DFT results

With ωB97X-D3(BJ), we obtain for gaseous SbCl2Br⁻ (doublet, anion of: bromodichloroantimony) a q_Hirshfeld(Sb) of 0.20 e, a Hirshfeld q_min(Cl) of -0.45 e, a most positive stockholder (Hirshfeld) charge of any Cl atom of -0.27 e, a q_Hirshfeld(Br) of -0.49 e, an unpaired spin population on antimony from Hirshfeld analysis of 0.82 and a least positive Hirshfeld spin population of any chlorine atom of 0.05.
Calculations on the decomposition of chemisorbed or physisorbed CNH to surface-bound CN and H on Al/Ir-terminated IrAl(110) with RPBE//rev-vdW-DF2 (remark: not checked against measurements) yield an energy change of the surface reaction, each species adsorbed on its own of 0.20 eV.